According to PET-MAD-S 1.6+D3(BJ) (machine-learned potential), HfSSe₉Sn₄ [Cm, monoclinic] has an enthalpy of formation of -0.65 eV per atom.
According to PET-OMat-S (machine-learned potential), Al₈IrNi₂PtRu₄ [Fmm2, orthorhombic] has an enthalpy of formation of -0.78 eV per atom.
According to HSE06, UPtGe [Imm2] (remark: doubtful: it includes the strain energy of another functional's geometry) has an enthalpy of formation of -1.08 eV per atom.
At the MACE-MPA-0 (machine-learned potential) level, Al₂B₂GaN₅ [Imm2, orthorhombic] shows an enthalpy of formation of -0.92 eV per atom.
At the PBEsol+D3 level, CsKS₂ [P6̄2m, hexagonal] (remark: doubtful: it includes the strain energy of another functional's geometry) shows an enthalpy of formation of -1.06 eV per atom.
According to N12, CuSr₂ [I4/mcm, tetragonal] (remark: doubtful: it includes the strain energy of another functional's geometry) has an enthalpy of formation of 0.11 eV per atom.
At the r²SCAN level, Al₄CoGe₂Sc₂ [I4/mmm, tetragonal] shows an enthalpy of formation of -0.64 eV per atom.
At the vdW-DF-C09 level, HfNi8 [I4/mmm] (remark: doubtful: it includes the strain energy of another functional's geometry) shows an enthalpy of formation of -0.21 eV per atom.
At the PBEsol level, Cs4La4Bi4SeS [Cmmm] (remark: doubtful: it relaxed to a cell whose proportions differ from the given one's by over 8%) shows an enthalpy of formation of -1.03 eV per atom.
According to r²SCAN, Ge₈S₂Se₇Sn₂Te [Pm, monoclinic] (remark: doubtful: it includes the strain energy of another functional's geometry) has an enthalpy of formation of -0.18 eV per atom.
At the WC level, CoCuMn₂Se₄ [P4̄2m, tetragonal] (remark: doubtful: it includes the strain energy of another functional's geometry) shows an enthalpy of formation of -0.25 eV per atom.
According to SCAN, Cs₂KRbTe₆ [Cm, monoclinic] (remark: doubtful: it includes the strain energy of another functional's geometry) has an enthalpy of formation of -0.86 eV per atom.
At the r²SCAN level, CuLaS₂ [P3m1, trigonal] shows an enthalpy of formation of -1.59 eV per atom.
At the MS-PBEl level, Al₅Cu₂NiRu₂ [Cm, monoclinic] (remark: doubtful: it includes the strain energy of another functional's geometry) shows an enthalpy of formation of -0.37 eV per atom.
At the MACE-MPA-0 (machine-learned potential) level, HfZrVSe6 [R3] (remark: doubtful: it includes the strain energy of another functional's geometry) shows an enthalpy of formation of -1.07 eV per atom.
According to N12, Co8Al3Si5 [P1] (remark: doubtful: it includes the strain energy of another functional's geometry) has an enthalpy of formation of -0.77 eV per atom.
According to HSE06, TiSi6C7 [Imm2] has an enthalpy of formation of -0.24 eV per atom.
At the r²SCAN level, BaHg₄Sr [F4̄3m, cubic] shows an enthalpy of formation of -0.42 eV per atom.
At the optB88-vdW level, GeNbO₆Sc [P4₂nm, tetragonal] (remark: doubtful: it includes the strain energy of another functional's geometry) shows an enthalpy of formation of -2.84 eV per atom.
According to PET-MAD-S 1.6 (machine-learned potential), strontium thioaluminate [Cccm, orthorhombic] has an enthalpy of formation of -1.72 eV per atom.
At the HSE06 level, SrCuSb [P63/mmc] (remark: doubtful: it includes the strain energy of another functional's geometry) shows an enthalpy of formation of -0.86 eV per atom.
At the r2SCAN+rVV10 level, Ti2V3Fe [R-3m] shows an enthalpy of formation of -0.08 eV per atom.
At the PBEsol level, Al₃As₃GaSb [Cm, monoclinic] shows an enthalpy of formation of -0.30 eV per atom.
According to HSE06, Cs2Rh2SeS3 [Cm] has an enthalpy of formation of -0.87 eV per atom.
At the PET-OMat-S (machine-learned potential) level, Cd₂Mg₂S₃Se [P4/mmm, tetragonal] shows an enthalpy of formation of -0.91 eV per atom.
At the HSE06 level, Ag₆Ca₃Si₅Sn [Fmm2, orthorhombic] shows an enthalpy of formation of -0.25 eV per atom.
According to HSE06, S₂SnTe₂W [Cm, monoclinic] (remark: doubtful: it includes the strain energy of another functional's geometry) has an enthalpy of formation of -0.08 eV per atom.
According to WC, Cu₂GaPdZr₈ [P422, tetragonal] (remark: doubtful: it includes the strain energy of another functional's geometry) has an enthalpy of formation of -0.28 eV per atom.
At the r²SCAN level, Pb₄SeSn₂Te₅ [C2/m, monoclinic] shows an enthalpy of formation of -0.44 eV per atom.
At the r²SCAN level, Au3O4 [P21/c] shows an enthalpy of formation of -0.09 eV per atom.
At the PET-OMat-S (machine-learned potential) level, Se₃Ti₂ [P2₁/m, monoclinic] shows an enthalpy of formation of -1.18 eV per atom.
According to HSE06, AsCdPSi [I2₁2₁2₁, orthorhombic] has an enthalpy of formation of -0.23 eV per atom.